V3Si2O8 (No. 7) (absolute temperature 300 K) was studied in r2SCAN+U, where its 50% thermal conductivity accumulation frequency at 100 nm grain size equals 113 1/cm and its 90% thermal conductivity accumulation frequency at 100 nm grain size equals 253 1/cm.

Within r²SCAN, Heusler Ru2CrGe (absolute temperature 600 K) is found to have a 50% thermal conductivity accumulation frequency at 100 nm grain size of 158 1/cm and a 90% thermal conductivity accumulation frequency at 100 nm grain size of 219 1/cm.

Ba3MgTaNbO9 (P3m1) (at 300 K) was studied in r²SCAN, where its 50% thermal conductivity accumulation frequency at 100 nm grain size equals 82 1/cm and its 90% thermal conductivity accumulation frequency at 100 nm grain size equals 327 1/cm.

Within r²SCAN, BaEu2ZnO5 (No. 62) (absolute temperature 300 K) is found to have a 50% thermal conductivity accumulation frequency at 100 nm grain size of 54 1/cm and a 90% thermal conductivity accumulation frequency at 100 nm grain size of 244 1/cm.

Within r2SCAN+rVV10, Cs2Se3 (Cmc21) (at 300 K) is found to have a 50% thermal conductivity accumulation frequency at 100 nm grain size of 24 1/cm and a 90% thermal conductivity accumulation frequency at 100 nm grain size of 48 1/cm.

ScGeTaO6 (No. 102) (absolute temperature 300 K) was studied in r²SCAN, where its 50% thermal conductivity accumulation frequency at 100 nm grain size equals 94 1/cm and its 90% thermal conductivity accumulation frequency at 100 nm grain size equals 288 1/cm.

Mg(VO)2(PO4)2 (No. 14) (absolute temperature 600 K) was studied in r2SCAN+U, where its 50% thermal conductivity accumulation frequency at 100 nm grain size equals 88 1/cm and its 90% thermal conductivity accumulation frequency at 100 nm grain size equals 393 1/cm.

BaAs2O6 (No. 162) (absolute temperature 300 K) was studied in r²SCAN, where its 50% thermal conductivity accumulation frequency at 100 nm grain size equals 120 1/cm and its 90% thermal conductivity accumulation frequency at 100 nm grain size equals 362 1/cm.

CoTi2O2(PO4)2 (P21/c) (at 600 K) was studied in r2SCAN+U, where its 50% thermal conductivity accumulation frequency at 100 nm grain size equals 84 1/cm and its 90% thermal conductivity accumulation frequency at 100 nm grain size equals 599 1/cm.

InWO4 (Cmmm) (at 600 K) was studied in r2SCAN+U, where its 50% thermal conductivity accumulation frequency at 100 nm grain size equals 112 1/cm and its 90% thermal conductivity accumulation frequency at 100 nm grain size equals 267 1/cm.

HfSeS (No. 11) (absolute temperature 300 K) was studied in r2SCAN+rVV10, where its 50% thermal conductivity accumulation frequency at 100 nm grain size equals 67 1/cm and its 90% thermal conductivity accumulation frequency at 100 nm grain size equals 120 1/cm.

CaAl2SiO6 (No. 9) (absolute temperature 600 K) was studied in r²SCAN, where its 50% thermal conductivity accumulation frequency at 100 nm grain size equals 107 1/cm and its 90% thermal conductivity accumulation frequency at 100 nm grain size equals 385 1/cm.

Zn2Si2SbAs3 (No. 5) (absolute temperature 600 K) was studied in r²SCAN, where its 50% thermal conductivity accumulation frequency at 100 nm grain size equals 60 1/cm and its 90% thermal conductivity accumulation frequency at 100 nm grain size equals 139 1/cm.

GeVO4 (No. 65) (absolute temperature 300 K) was studied in r2SCAN+U, where its 50% thermal conductivity accumulation frequency at 100 nm grain size equals 188 1/cm and its 90% thermal conductivity accumulation frequency at 100 nm grain size equals 362 1/cm.

Within r²SCAN, CaHfV2O8 (No. 119) (absolute temperature 600 K) is found to have a 50% thermal conductivity accumulation frequency at 100 nm grain size of 79 1/cm and a 90% thermal conductivity accumulation frequency at 100 nm grain size of 357 1/cm.

Within r²SCAN, CuRuTeO6 (No. 15) (absolute temperature 300 K) is found to have a 50% thermal conductivity accumulation frequency at 100 nm grain size of 76 1/cm and a 90% thermal conductivity accumulation frequency at 100 nm grain size of 249 1/cm.